DFT results

NaLi5As2 (space group P3m1)
functional: LDA
energy of formation: -0.71 eV per atom

YGaAlN3 (space group Imm2)
functional: PBE
density: 5.630 g/cm³
mean distance to the nearest neighbour: 2.101 Å
lattice constant a: 3.104 Å
lattice constant b: 4.635 Å
lattice constant c: 9.336 Å
mean distance from the Ga site to its 6 nearest neighbours: 2.231 Å